First-principles data

Calculations on Ga<sub>2</sub>Al<sub>2</sub>NP<sub>3</sub> in Pm with GGA-PBE yield an atomic volume of 18.3 Å^3/atom. Calculations on a two-dimensional crystal of TlGaSSe in P3m1 (3 layers) with PBE+D3(BJ) yield an average distance from each atom to its closest neighbor of 2.538 Å, an out-of-plane distance between the outermost atoms of 21.20 Å and an average layer-to-layer distance of 8.041 Å. With r2SCAN+SOC, we obtain for cerium replacing magnesium in AuCu3-type MgPd<sub>3</sub> (25% Ce) a D(E) averaged from about 0.4 eV below to about 0.4 eV above E<sub>F</sub> of 0.664 states/eV per atom. With WC, we obtain for a (110) film of FePt (about 8 Å thick) a magnetic moment of 1.68 μB per atom. Calculations on the (010) surface of SnGe<sub>4</sub>Se<sub>2</sub>Te<sub>3</sub> in Cm (6.2 Å film) with LDA yield a VBM depth below vacuum of 4.92 eV. Calculations on Bi<sub>3</sub>SbSeTe<sub>5</sub> in Cm with SevenNet-l3i5+D3(BJ) (machine-learned potential) yield an atomic volume of 32.3 Å^3/atom. With LDA, we obtain for a two-dimensional crystal of PbSnI<sub>6</sub> in R3 (1 layer) a calculated direct gap E<sub>g</sub>,dir of 0.931 eV. Calculations on the (11-20) surface of rhombohedral BiAlO<sub>3</sub> in R3c (10.8 Å film) with GGA-PBEsol yield a VBM depth below vacuum of 5.81 eV. Calculations on the (100) surface of HfO2 in P42/nmc (7.1 Å film) with GGA-PBEsol yield an electron affinity of 2.10 eV. Experimentally, HfO2 (phase not stated) has an electron affinity of 2.5 eV. Calculations on the (11-20) surface of hcp Ni in P63/mmc (6.2 Å film) with GGA-PBE (remark: doubtful) yield a D(E) averaged from about 0.2 eV below to about 0.2 eV above E<sub>F</sub> of 1.788 states/eV per atom. Calculations on a neutral vacancy on the chlorine sublattice (next to 2 Br, 4 Cl, 4 Cs and 4 Rb) in Cs<sub>2</sub>Rb<sub>2</sub>Cl<sub>3</sub>Br in Pmm2 (under +0.8% of biaxial strain in the (100) plane ({110} on the underlying tetragonal axes), 32-atom cell) with GGA-PBE yield an average outward relaxation of the first-neighbor shell around the defect of 0.019 Å and a largest displacement of a host atom of 0.053 Å. With r²SCAN, we obtain for a neutral vacancy on the hafnium sublattice (next to 5 S and 1 Se) in a sheet of Hf<sub>2</sub>S<sub>3</sub>Se (36-atom cell) (remark: doubtful) a VBM depth below vacuum of 6.67 eV. With GGA-PBE, we obtain for the (001) surface of simple cubic germanium in Pm-3m (10.8 Å film) an average distance from each atom to its closest neighbor of 2.611 Å, a film thickness t from the outermost nuclear positions of 7.893 Å and a separation of the closest pair of atoms of 2.611 Å. With r²SCAN, we obtain for InGa2P2As in Cm an a of 13.27 Å, a cell length b of 4.003 Å, a length of lattice vector c of 5.686 Å, a ρ<sub>calc</sub> of 4.755 g cm⁻³, an average distance from each atom to its closest neighbor of 2.405 Å and a conventional-cell β of 115.2 degrees. Calculations on iodine replacing tellurium in Zn<sub>3</sub>SeTe<sub>2</sub> in I-4m2 (1 in 10) with GGA-PBEsol yield an a of 4.217 Å, a length of lattice vector c of 17.84 Å, a doped-site bond distance d<sub>avg</sub>, averaged over the 4 nearest neighbours of 2.814 Å and a lattice volume change on a per-atom basis of 1.742 %. With GGA-PBEsol, we obtain for Cs2PbSnCl6 in P4/mmm an E<sub>form</sub> of -1.53 eV per atom. With GGA-PBEsol, we obtain for a (100) slab of lanthanum gallate (about 8 Å thick) an a of 5.504 Å, a cell length b of 7.772 Å, an average distance from each atom to its closest neighbor of 2.024 Å and an out-of-plane distance between the outermost atoms of 7.429 Å. With GGA-PBEsol, we obtain for the (001) surface of Pt in Fm-3m (3.9 Å film) a D(E) averaged from about 0.2 eV below to about 0.2 eV above E<sub>F</sub> of 1.766 states/eV per atom. With AM05, we obtain for silicon replacing aluminum in In<sub>2</sub>AlAs<sub>2</sub>Sb in P3m1 (1 in 4) (remark: doubtful: it includes the strain energy of another functional's geometry) a substitutional energy of 1.39 eV. Calculations on 3R-calcium disilicide with r²SCAN (remark: doubtful: the average over energy may be far from the value at the Fermi level itself, and can even change the other way) yield a D(E) averaged from about 0.4 eV below to about 0.4 eV above E<sub>F</sub> of 0.169 states/eV per atom. Calculations on the (100) surface of CdZn<sub>2</sub>S<sub>2</sub>Se in Imm2 (7.9 Å film) with HSE06@PBE yield an electron affinity of 3.63 eV. With PBE+U, we obtain for a neutral titanium self-interstitial in ZrTi<sub>3</sub>O<sub>8</sub> in Pm (24-atom cell) a net spin magnetic moment per cell of 2 μ_B and a highest spin magnetic moment among all atomic sites of 0.939 μ_B. With GGA-PBE, we obtain for a two-dimensional crystal of vanadium disulfide in P-3m1 (2 layers) a D(E) averaged from about 0.2 eV below to about 0.2 eV above E<sub>F</sub> of 0.692 states/eV per atom. With r2SCANh, we obtain for N substituting for O in NaNbO3 in R3c (1 in 18) a calculated maximum bandgap in the neighbourhood of the Fermi energy of 0.991 eV, a calculated energy of the lowest unoccupied state relative to the highest occupied state of 0.945 eV, a net spin magnetic moment per cell of 1 μ_B and a highest spin magnetic moment among all atomic sites of 0.605 μ_B. Experiment gives undoped NaNbO3 (perovskite, Pbcm) a band gap of 3.3 eV.